Formula  Symmetry  System  Method  Remark  Result
ordered Mg<sub>0.5</sub>Zn<sub>0.5</sub>O  P3m1  at 8 GPa  PBEsol  -  volume 11.2 Å³/atom
TiLa<sub>3</sub>O<sub>6</sub>  Pm  -  MACE-MPA-0 (machine-learned potential)  without LO-TO splitting  highest zone-center phonon frequency 452 cm-1
Ge5Si7  P3m1  -  PBE  -  theoretical band gap 0.40 eV
ordered SnS<sub>0.4</sub>Se<sub>0.6</sub>  C2/m  on the lattice of Pb5S2Se3  PBEsol  -  mean distance to the nearest neighbour 2.972 Å; mean distance from the Sn site to its 6 nearest neighbours 3.012 Å
ordered Sn<sub>1.5</sub>Ge<sub>1.5</sub>N<sub>4</sub>  R-3m  +2.25% biaxial strain in the (0001) plane  PBEsol  -  volume 12.0 Å³/atom
YHf2Zr  Pmm2  -  SevenNet-0 (machine-learned potential)  -  bulk modulus 80 GPa
BiSbBr<sub>6</sub>  -  nanosheet  PBEsol  without LO-TO splitting  highest zone-center phonon frequency 200 cm-1
rutile vanadium dioxide  -  +2.25% biaxial strain in the (110) plane, other dimensions held  PBEsol  -  density of states within about 0.2 eV of the Fermi level 0.547 states/eV per atom; spin polarisation near the Fermi level 95.45 %; largest spin moment on one atom 1.072 μB; energy relative to the unstrained cell 17.96 meV/atom; mean in-plane stress, positive in tension 13.02 GPa
MoCr3O8  P2/m  -  PBE  -  net magnetic moment 0.59 μB/atom
Al<sub>2</sub>NP  Pmc2<sub>1</sub>  -  PBE  doubtful  static dielectric constant 12.1
ReMoS<sub>4</sub>  P-6m2  -  rVV10  -  volume 18.5 Å³/atom
ordered In<sub>0.75</sub>Al<sub>0.25</sub>N  Cm  -  PBEsol  -  formation energy -0.35 eV/atom
ordered W<sub>0.5</sub>Mo<sub>0.5</sub>S<sub>2</sub>  R3m  +1% uniaxial strain along [11-20]  SevenNet-l3i5+D3(BJ) (machine-learned potential)  -  volume 17.4 Å³/atom
CdAl<sub>13</sub>Co<sub>2</sub>  Amm2  +1% biaxial strain in the (001) plane  RPBE  -  density of states within about 0.4 eV of the Fermi level 0.448 states/eV per atom
AgLaO<sub>3</sub>  Pm-3m  at 15 GPa  PBEsol  -  volume 12.2 Å³/atom
ordered Ga<sub>2</sub>Se<sub>0.5</sub>Te<sub>2.5</sub>  Cm  -  rVV10  -  density 5.739 g/cm³; mean distance to the nearest neighbour 2.761 Å; lattice constant a 16.27 Å; lattice constant b 4.047 Å; lattice constant c 8.824 Å; β of the conventional cell 97.16 °